compound, space group, theory, result
hexagonal V4GePN2, "P-6m2, no. 187", DFT (r2SCAN), shear modulus 89.6 GPa; Young's modulus 226 GPa; Poisson ratio 0.26; density 6.08 g/cm³; hydrostatic bulk modulus 156 GPa; universal anisotropy index 0.32
trigonal NiAu2GaO4, "P-3m1, no. 164", r2SCAN+U, "sizes of spin moments (with spin-orbit coupling, Ni) 1.46 μB"